First-principles data

* α-cristobalite SiO2(101) surface with 4.9 single silanol groups per nm², band of the Si-O stretch of OH bonded to Hf and Si (mixed with the C-C stretch of CH3 bonded to C; one mode per cell) at the reacting site after the step O-H* + Hf(OiPr)4 → O-Hf(OiPr)3* + iPrOH, slab model with a cell area of 1.6 nm²: r2SCAN+rVV10 (remark: the product may have lower forms) ⟨d⟩ of the stretching bonds 1.659 Å, bond-projected interatomic force constant in Cartesian coordinates 21.1 eV/Å², relative contribution of the named vibration to the band 64 %